Calculated properties

Task: estimate the DFT (r2SCAN) result for an O atom (bonded to 1 In and 3 Zn; 2.40 Å from the defect) at an O vacancy (charge 0; the missing O was bonded to 2 In and 2 Zn; nearest metals Zn at 1.5 Å, Zn at 1.6 Å, In at 2.3 Å, In at 2.6 Å and Zn at 2.9 Å) in indium zinc oxide (amorphous, 1 In per 2 Zn) (remark: not checked against measurements; a learned potential made the glass; with the core hole its sign may differ).
Answer: O 1s XPS binding energy shift (initial-state approximation) referenced to the mean of all O sites in the defect-free film 0.03 eV and initial-state chemical shift of the O 1s XPS binding energy from the same atom's defect-free value 0.27 eV

Q: What does LC-ωPBE-D3(BJ)/SMD//B3LYP-D4 give for the aqueous cleavage of the Si-O bond of Si(C6H5)(OH)2-OSiH3 (a cluster model of a low-k film or a silane's monolayer) by HF with H3O⁺ (3 further explicit waters, etchant at 1 mol/L, its parts already together, associative path) (remark: this method missed its lab check)?
A: The G(reactant complex) − G(separated reactants) at 25 °C is 16.7 kJ/mol, the ΔG(separated reactants → TS1) for Si-F formation with 2 H transfers at 25 °C is 54.6 kJ/mol, the ΔG(INT1, adduct) at 25 °C relative to separated reactants is 26.6 kJ/mol, the Gibbs free energy of the second transition state (H transfer) relative to the separated reactants at 25 °C is 40.8 kJ/mol, the free energy of intermediate 2 (an adduct) with respect to the isolated reactants at 25 °C is 37.9 kJ/mol and the Gibbs free energy change at 25 °C from the isolated reactants to the third transition state (transfer of hydrogen) is 41.6 kJ/mol.